We ran transition-state theory on optB88-vdW//r2SCAN+rVV10 on the reaction O-[C5H13O2Si]* + Ru(EtCp)2 → O-Ru(EtCp)* + [C5H13O2Si]EtCp (Ru(EtCp)2 = bis(ethylcyclopentadienyl)ruthenium) at a full inhibitor layer of trimethoxy(propyl)silane (bound by Si(nPr)(OMe)3 + H* → SiC5H13O2* + CH4O; 2.8 per nm²) on amorphous SiO2 with 4.1 OH per nm² (1.45 nm² cell, gas at 10 Pa) (remark: not checked against measurements; from a constrained structure, not a true saddle; one patch of a glass that a learned potential made; the final products' energy is unknown; the slab has a lower form; with estimated vibrations) and found that its log10 of the net turnover frequency in s⁻¹ at 150 °C, neglecting competing reactions is -60.5, its log10 of the net turnover frequency in s⁻¹ at 250 °C, neglecting competing reactions is -49.5 and its log10 of the net turnover frequency in s⁻¹ at 350 °C, neglecting competing reactions is -42.1.
When the reaction Ru(tmm)(CO)3 → Ru(CO)3* + tmm* (Ru(tmm)(CO)3 = tricarbonyl(trimethylenemethane)ruthenium) on clean W(110) (1.13 nm² slab cell, gas phase at 10 Pa) is calculated with transition-state theory on optB88-vdW//r2SCAN+rVV10 (remark: r2SCAN+rVV10 missed its lab check on sticking probabilities; a higher saddle may lie on the way; the adsorbed molecule has a nearly broken bond; the product can fall back, so it assumes a further step that takes 1 s; with estimated vibrations), the log10 of the net turnover frequency in s⁻¹ at 150 °C, neglecting competing reactions is 2.8, the log10 of the net turnover frequency in s⁻¹ at 250 °C, neglecting competing reactions is 2.5, the log10 of the net turnover frequency in s⁻¹ at 350 °C, neglecting competing reactions is 2.1 and the log10 of the net turnover frequency in s⁻¹ at 450 °C, neglecting competing reactions is 1.8.